First-principles data

Task: estimate the r²SCAN result for Vac_C-Cl_C in 4H-SiC (polytype 4H, defect charge +2, local symmetry C1).
Answer: mean separation of the defect's chlorine atom from 3 neighbouring silicon atoms 2.252 Å and total spin moment m_spin 1 Bohr magnetons

Q: What does HSE06-D3(BJ)//r2SCAN+rVV10 give for the reaction O-H* + (O)2InMe* → (O)3In* + CH4 (later ligand exchange; following O-H* + InMe3 → O-InMe2* + CH4 and then O-H* + O-InMe2* → (O)2InMe* + CH4; the grafted In is bonded to two O of the surface) on amorphous SiO₂ with 4.1×10¹⁴ OH/cm² (periodic surface cell, 1.45 nm²) (remark: r2SCAN+rVV10 missed its lab check on barriers; may be largely strain; one patch of a glass that a learned potential made)?
A: The activation barrier, largest rise from a minimum to a saddle is 1.50 eV.

Q: What does r²SCAN give for an O atom (bonded to 3 Ga; 3.05 Å from the defect) at interstitial H (charge -1; as H on metal; nearest metals Ga at 1.6 Å, Ga at 1.8 Å, Ga at 2.8 Å, Ga at 2.9 Å and Ga at 3.0 Å) in Ga₂O₃ with an amorphous structure (remark: such values missed their lab check; a learned potential made the glass; usually not the lowest form at this charge)?
A: The C_Q(¹⁷O) is 5.70 MHz and the EFG asymmetry parameter η is 0.64.

Q: What does PBEsol on HSE06 geometries give for Y_Al-Ga_Al in wurtzite AlN (space group P6₃mc) (q = +1, S = 1/2, approximately C1 symmetry)?
A: The N↑ − N↓ summed over all Al atoms is 0.02 electrons, the N↑ − N↓ summed over all Ga atoms is 0.00 electrons, the N↑ − N↓ summed over all N atoms is 0.94 electrons and the N↑ − N↓ summed over all Y atoms is 0.05 electrons.

Task: estimate the transition-state theory on PBEsol result for a single Zr adatom at an A step (with a square microfacet) of Pd(111) (remark: the same calculation in r2SCAN+rVV10 missed its lab check on barriers; the adatom is metastable, as it's lower once it enters or rearranges the surface; only a scale, as the barrier is under 3 kT).
Answer: Γ_hop per path on the terrace at 250 °C 3.5e+11 s⁻¹ and Γ_hop per path on the terrace at 400 °C 5.6e+11 s⁻¹

Q: What does DD-r2SCAN give for In_Hf-In_Hf in m-HfO₂ (charge-state-specific ground-state geometry) (remark: the pair may not be bound; not checked against measurements)?
A: The min eig(P_ij), elastic dipole tensor, q = -2, E_F − E_VBM = 0 (positive for expansion) is 6.2 eV, the intermediate principal value of the elastic dipole tensor (positive = expansive) for charge state -2, Fermi level at the VBM is 7.5 eV and the largest principal elastic dipole component, q = -2, Fermi level referenced to and set at the VBM (positive sign for lattice dilation) is 16.5 eV.

Q: What does spin-polarized r2SCAN+rVV10 on geometries relaxed without spin give for a shorted capacitor of polar (Pca21) Hf0.5Zr0.5O2 (001) between Ti-ended TiN(111) electrodes (8 cation planes thick, ordered alloy, rock-salt TiN strained to fit the film, abrupt single-domain model, polarization counted from cubic fluorite, with Pt in place of the metal of the electrode's first plane at its top interface) (remark: not checked against measurements; an electrode reconstructed)?
A: The areal energy difference ΔE/A (polarised up minus polarised down) is -2.22 J/m2.

Q: What does B3LYP-D4/C-PCM with 12 explicit outer waters give for the water-solvated [Ru(NH₃)₄(H₂O)₂]⁴⁺ cation (octahedral triplet, two unpaired electrons) (remark: a species often fell apart among outer waters)?
A: The average Ru–NH3 bond length is 2.086 Å, the average Ru–OH₂ bond length is 1.992 Å, the hydrogen-bond number N_HB (donor: solute, acceptor: outer waters) is 14 and the number of HOH···solute hydrogen bonds from the outer waters is 1.

Q: What does DD-r2SCAN give for C_Si-Al_Si in β-Si₃N₄ (charge-state-specific ground-state geometry) (remark: not checked against measurements)?
A: The relaxation volume ΔV_rel of the -1 charge state, Fermi energy at the valence band edge is -6.3 Å³, the trace of the relaxation volume tensor for q = -1, E_F at the CBM is -8.6 Å³, the dE_f/dε_∥ ((001) biaxial strain, tension positive, charge state -1, E_F = E_VBM) is 181 meV/%, the minimum ∂E_form/∂ε over orientations, uniaxial tension along [100] with lateral relaxation, charge state -1, Fermi level at E_v is 40 meV/% and the strain coefficient of the formation energy (tension positive) for uniaxial loading along [100] with free lateral relaxation, most positive over orientations, charge -1, Fermi level at E_V is 70 meV/%.

Q: What does HSE06 on r2SCAN+rVV10 geometries give for orthorhombic (oIII, Pca2_1) ZrO₂ with 3.12% of its oxygen sites left vacant without charge compensation ((001) thin film, ε_biaxial = +2%, Zr₃₂O₆₂ supercell, coherent switching via Pbcm with oxygen passing through the cation layers)?
A: The calculated band gap (at the transition state) is 2.2 eV.

Q: What does GGA-PBEsol give for O diffusion along the coincidence interface of Mo(110) with N-terminated TiN(111) (14:13 coincidence cell, rotation angle 0.8°, TiN strained by 0.2% and -2.7%) (remark: the same calculation in r2SCAN missed its lab check; an idealized interface)?
A: The ΔE for moving the solute from its most stable bulk Mo site to the segregation site (negative = downhill) is -1.88 eV.

Q: What does BEEF-vdW on rev-vdW-DF2 geometries give for an ordered monolayer of the amine C6H7N (R-NH2 → RNH2*, R = phenyl) on clean RuAl(110) (3.19 molecules per square nanometre, with 2 in the computational cell) (remark: this kind of calculation missed its lab check; r2SCAN+rVV10's magnetism here may be an artefact; such changes were mostly too negative; a ring has leant over, and binds through its carbons)?
A: The WF shift vs. uncoated substrate is -1.84 eV.

Q: What does HSE give for ZrO₂ in the tetragonal P42/nmc structure with S substituted on 1.56% of the anion sites (Zr₃₂O₆₃S supercell, cell shape and volume relaxed to zero stress) (remark: not checked against measurements; the tetragonal cell is distorted, and is tetragonal only on average)?
A: The calculated band gap (counting any defect levels) is 4.8 eV.

Task: estimate the optB86b-vdW on r2SCAN geometries result for a K_Nb center in tetragonal NbAl₃ (space group I4/mmm) (element-rich limits at μ_i = μ_i(pure element) or where a vacancy formation energy reaches zero, other compounds neglected) (remark: not checked against measurements).
Answer: solution energy of K under Nb-rich conditions, relative to bulk K 5.00 eV and solution energy of K under Al-rich conditions, relative to bulk K 3.32 eV

Q: What does ωB97M-V//ωB97X-D3(BJ) give for the gas-phase reaction SnCl₂I₂ + HI → SnClI₃ + HCl?
A: The κ_Eck at 100 °C for the highest-lying TS is 1.3, the κ_Eck at 200 °C for the highest-lying TS is 1.2, the κ_Eck at 300 °C for the highest-lying TS is 1.1 and the κ_Eck at 400 °C for the highest-lying TS is 1.1.

Q: What does HSE06-D3(BJ)//r2SCAN+rVV10 give for the reaction AsH2C(CH3)3(g) → AsHC(CH3)3* + H* (dissociative adsorption; AsHC(CH3)3 goes to the Ga atom and H to the As atom) at two bonded surface atoms (bare Ga and bare As) on clean GaAs(111)A-(2×2) surface (periodic surface cell, 1.66 nm²) (remark: r2SCAN+rVV10 missed its lab check on barriers)?
A: The activation barrier relative to the adsorbed state is 1.20 eV, the apparent activation energy (TS relative to the separated reactants) is 0.24 eV, the reverse reaction barrier is 1.03 eV and the maximum uphill energy along the reaction pathway, from any state to any later one is 1.20 eV.

Task: estimate the harmonic transition-state theory on r2SCAN+rVV10//rev-vdW-DF2 result for the reaction Hf(N(CH3)2)3(Cp)* → Hf(cyclo[CCHCHCHCH])(N(CH3)2)3* + H* on Hf/N-terminated HfN(100) (remark: the same calculation in rev-vdW-DF2 missed its lab check on barriers).
Answer: base-10 logarithm of the forward reaction rate constant in s⁻¹ at 200 °C 7.7, base-10 logarithm of the forward reaction rate constant in s⁻¹ at 300 °C 8.7, base-10 logarithm of the forward reaction rate constant in s⁻¹ at 400 °C 9.3 and log10 γ at 300 °C, γ = reaction probability per gas-surface collision 0.0

Q: What does HSE06 on r2SCAN+rVV10 geometries give for t-phase HfO₂ (P42/nmc) with 6.25% Nd (cation-site basis) and 1.56% compensating O vacancies (O-site basis) (in-plane lattice fixed to the polar phase's (001) plane at 0% biaxial strain, most stable orientation of this phase, one Hf₃₀Nd₂O₆₃ special quasirandom structure) (remark: not checked against measurements; the tetragonal cell is distorted, and is tetragonal only on average; 4f levels left out)?
A: The offset of the highest occupied level from that of the polar Pca2_1 film, aligned at the anions is 0.05 eV and the CBM position referenced to the CBM of the polar Pca21 film, using anion alignment is 0.74 eV.

Q: What does binary-encounter-Bethe (BEB) theory on G0W0 levels//ωB97X-D3(BJ) give for gaseous SiCl3(NHMe) (name: trichloro(methylamino)silane) (remark: not checked against measurements)?
A: The electron energy E_max at peak ionization cross section is 71 eV.

Task: estimate the r2SCAN+rVV10 result for the reaction Al-O + H2 → Al-H + H-O of one molecule with one Al-O bond in amorphous-phase Al₂SiO₅ (product structure, from one representative bond of length 1.76 Å between the attacked Al (bound to 4 O) and the departing O (bound to 3 Al, at 114° and 128° to the bond)) (remark: a learned potential made the glass; the attacked bond doesn't fully break).
Answer: Al–O distance (attacked atom to leaving atom) 2.02 Å, Al(attacked)–H(attacking, from the molecule) distance 1.67 Å, distance between the attacking H of the molecule and the transferred H 3.49 Å and O(leaving)–H(transferred) distance 0.99 Å

Q: What does LAK with a full core hole on r2SCAN geometries give for an O atom (neighbours In at 2.08 Å (which has 6 O), In at 2.09 Å (5 O), In at 2.12 Å (6 O), In at 2.53 Å (7 O)) in amorphous indium zinc oxide with an atomic In:Zn ratio of 5:1 (sample 6, generated by quenching, no defect introduced, smeared by 1 eV, energy axis anchored to the peak position measured for ZnO) (remark: not checked against measurements; a learned potential made the glass)?
A: The X-ray absorption cross-section σ at O K-edge peak 1 of 2 is 0.87 Mb and the O K-edge XANES peak height (absolute cross section, 2nd of 2 peaks) is 0.77 Mb.

Q: What does rev-vdW-DF2 give for an ordered monolayer of the thiol C12H10S (R-SH → RS* + ½ H2, R = biphenyl-4-yl) on pristine (111) facet of Ir (4.49 molecules per square nanometre, with 2 in the computational cell) (remark: not checked against measurements; a thicker slab probably binds a little more strongly)?
A: The ΔE_rxn per molecule (vs uncoated surface + gas, negative if favourable) is -2.07 eV and the monolayer formation energy per unit area from the uncoated surface and the gas (negative if favourable) is -9.3 eV/nm².

Task: estimate the r²SCAN result for yttrium diffusing by the vacancy mechanism in cubic RhAl (space group Pm3̄m) (substitutional on the Rh site, paired with a Rh vacancy, chemical potentials limited by the elemental phases or spontaneous vacancy formation, competing compounds neglected) (remark: this method missed its lab check; may not be converged with the cell's size; an upper bound; diffusion in real samples may be far faster).
Answer: Rh-rich activation energy for diffusion via equilibrium vacancies 5.16 eV and Al-rich activation energy for diffusion via equilibrium vacancies 3.38 eV

Q: What does r2SCAN on HSE06 geometries give for a Pt_Hf center in HfZrO₄ (space group Pc) (spin-1/2 center of approximate C1 symmetry in the -1 charge state, polar o-phase, Hf and Zr ordered on alternate (001) planes)?
A: The N↑ − N↓ summed over all Hf atoms is 0.00 electrons, the N↑ − N↓ summed over all O atoms is 0.35 electrons, the N↑ − N↓ summed over all Pt atoms is 0.64 electrons and the N↑ − N↓ summed over all Zr atoms is 0.01 electrons.